r2SCAN+rVV10 predicts that F8 Pb1 Sn1 [I-4m2, tetragonal] has a crystallographic density D_x of 6.49 g/cm^3, an energy above the lowest-energy combination of other phases of -1 meV/atom and a cohesive energy of 3.76 eV atom⁻¹.

r2SCAN+rVV10 gives Ce2 N2 Te1 [I4/mmm, tetragonal] a crystallographic density D_x of 7.19 g/cm^3, an energy above the lowest-energy combination of other phases of -178 meV/atom and a cohesive energy of 5.98 eV atom⁻¹.

DFT-r2SCAN gives Ca3 Ga1 N3 [P6_3/m, hexagonal] a crystallographic density D_x of 3.44 g/cm^3, an energy above the lowest-energy combination of other phases of -8 meV/atom and a cohesive energy of 4.31 eV atom⁻¹.

DFT-PBE gives B4 Ba1 Ir4 [P4_2/n, tetragonal] a crystallographic density D_x of 12.89 g/cm^3, an energy above the lowest-energy combination of other phases of -12 meV/atom, a cohesive energy of 6.64 eV atom⁻¹ and a density of states at the Fermi level of 0.52 per eV per atom.

DFT-r2SCAN predicts that Ba1 Cu6 La2 [P6/mmm, hexagonal] has a crystallographic density D_x of 6.68 g/cm^3, a cohesive energy of 3.82 eV atom⁻¹ and a density of states at the Fermi level of 0.67 per eV per atom.

r2SCAN+rVV10 predicts that KCl·H2O [Pmma, orthorhombic] has a crystallographic density D_x of 1.70 g/cm^3, an energy above the lowest-energy combination of other phases of 29 meV/atom and a cohesive energy of 3.48 eV atom⁻¹.

DFT-r2SCAN predicts that praseodymium orthogallate (PrGaO3) [Imma, orthorhombic] has a crystallographic density D_x of 7.37 g/cm^3 and an energy above the lowest-energy combination of other phases of 6 meV/atom. In experiments on PrGaO3 (perovskite, Pnma), the density is 7.399 g/cm³ (from unit-cell volume).

DFT-r2SCAN gives Bi1 Pb3 Te5 [P3m1, trigonal] a crystallographic density D_x of 7.67 g/cm^3, an energy above the lowest-energy combination of other phases of 60 meV/atom, a cohesive energy of 2.81 eV atom⁻¹ and a density of states at the Fermi level of 0.58 per eV per atom.

DFT-r2SCAN predicts that RbBiF4 [P21/m] has a crystallographic density D_x of 6.36 g/cm^3, an energy above the lowest-energy combination of other phases of 23 meV/atom and a cohesive energy of 3.84 eV atom⁻¹. Measurements on RbBiF4 (Fm-3m) find a density of 6.3 g/cm³.

DFT-r2SCAN gives F7 Pb1 Ta1 [P2_1/m, monoclinic] a crystallographic density D_x of 7.12 g/cm^3, an energy above the lowest-energy combination of other phases of -83 meV/atom and a cohesive energy of 5.13 eV atom⁻¹.

DFT-r2SCAN predicts that ZrGaSi [Cmcm] (no spin) has a crystallographic density D_x of 6.00 g/cm^3, a cohesive energy of 5.02 eV atom⁻¹ and a density of states at the Fermi level of 0.405 per eV per atom.

DFT-r2SCAN gives I1 Os2 Y2 [P-6m2, hexagonal] a crystallographic density D_x of 8.50 g/cm^3, an energy above the lowest-energy combination of other phases of 68 meV/atom, a cohesive energy of 5.78 eV atom⁻¹ and a density of states at the Fermi level of 0.99 per eV per atom.

r2SCAN+rVV10 gives Al4 C4 Th1 [I4/m, tetragonal] a crystallographic density D_x of 5.75 g/cm^3, an energy above the lowest-energy combination of other phases of -32 meV/atom and a cohesive energy of 6.14 eV atom⁻¹.

DFT-r2SCAN gives UZrB24 [R-3m] a crystallographic density D_x of 4.77 g/cm^3, an energy above the lowest-energy combination of other phases of 12 meV/atom, a cohesive energy of 6.39 eV atom⁻¹ and a density of states at the Fermi level of 0.11 per eV per atom.

DFT-r2SCAN predicts that L10 VRh has a crystallographic density D_x of 9.53 g/cm^3, an energy above the lowest-energy combination of other phases of 43 meV/atom, a cohesive energy of 5.46 eV atom⁻¹ and a density of states at the Fermi level of 1.04 per eV per atom.

DFT-PBE gives Ir2 K1 P2 [I4/mmm, tetragonal] a crystallographic density D_x of 7.78 g/cm^3, an energy above the lowest-energy combination of other phases of -189 meV/atom, a cohesive energy of 5.15 eV atom⁻¹ and a density of states at the Fermi level of 0.24 per eV per atom.

r2SCAN+D4 predicts that AcOI [P4/nmm] has a crystallographic density D_x of 7.37 g/cm^3 and an energy above the lowest-energy combination of other phases of -183 meV/atom.

r2SCAN+rVV10 predicts that NaTaTe2 [Cm] has a crystallographic density D_x of 7.38 g/cm^3, an energy above the lowest-energy combination of other phases of 60 meV/atom and a cohesive energy of 4.23 eV atom⁻¹.

r2SCAN+rVV10 predicts that NaY3C [P-3m1] has a crystallographic density D_x of 3.63 g/cm^3, an energy above the lowest-energy combination of other phases of 39 meV/atom and a cohesive energy of 4.59 eV atom⁻¹.

r2SCAN+rVV10 gives Au1 Se2 Y1 [Pnma, orthorhombic] a crystallographic density D_x of 6.97 g/cm^3 and a cohesive energy of 4.70 eV atom⁻¹.

DFT-r2SCAN gives Rh3 Sc2 Si5 [C2/c, monoclinic] a crystallographic density D_x of 5.82 g/cm^3, an energy above the lowest-energy combination of other phases of 12 meV/atom, a cohesive energy of 5.69 eV atom⁻¹ and a density of states at the Fermi level of 0.34 per eV per atom.

DFT-PBE predicts that Cs1 S3 Se1 Ti2 [R-3m, rhombohedral] has a crystallographic density D_x of 3.74 g/cm^3, an energy above the lowest-energy combination of other phases of 5 meV/atom, a cohesive energy of 4.69 eV atom⁻¹ and a density of states at the Fermi level of 0.51 per eV per atom.

DFT-r2SCAN gives Ba1 Ca2 F1 K1 Sb2 [Cmcm, orthorhombic] a crystallographic density D_x of 3.97 g/cm^3, an energy above the lowest-energy combination of other phases of 9 meV/atom and a cohesive energy of 3.66 eV atom⁻¹.

r2SCAN+rVV10 predicts that Ba1 Ga2 Si1 Te6 [C2, monoclinic] (without spin polarization) has a crystallographic density D_x of 5.07 g/cm^3 and a cohesive energy of 3.46 eV atom⁻¹.